Computed values

With PET-MAD-S 1.6 (machine-learned potential), we obtain for ordered W₀.₆Mo₀.₄Si₂ (space group Fmmm) a compression modulus of 198 GPa.

With PET-OMAD-S (machine-learned potential), we obtain for Mg₂Sb (space group I4/mmm) a C44 of 9.13 GPa, a Poisson's ratio (Voigt–Reuss–Hill average) of 0.335, a vL (polycrystal) of 4.092 km s⁻¹, a polycrystalline transverse sound velocity of 2.037 km s⁻¹ and a θD^el of 238.9 K.